Computed values

Compound, Symmetry, System, Theory, "Frequency of the lowest-lying optic mode at the Brillouin-zone centre (r²SCAN, imaginary taken as negative) [1/cm]", "Maximum Γ-point phonon frequency ω_max (r²SCAN, no non-analytic term correction) [1/cm]", Minimum r2SCAN phonon frequency at cell-doubling zone-boundary points (negative if imaginary) [1/cm], "max. imag. phonon freq. (r2SCAN, listed as negative, 0 if none) [1/cm]", Highest phonon frequency calculated with r2SCAN [1/cm], Mode-averaged phonon frequency ω_avg from the r2SCAN meta-GGA [1/cm]
Co2Ge3Se3, R-3, element: Ge, "r2SCAN+rVV10, harmonic", 83, 324, 61, 0, 331, 202
KAu₃S₂, "P-3m1, trigonal", element: K, "r2SCAN, harmonic", 43, 338, 13, 0, 340, 133
half-Heusler TaFeSb, "F-43m, cubic", element: Sb, "r2SCAN, harmonic", 182, 276, 101, 0, 360, 195
IrSbP, P21/c, element: Sb, "r2SCAN, harmonic", 101, 460, 63, 0, 460, 226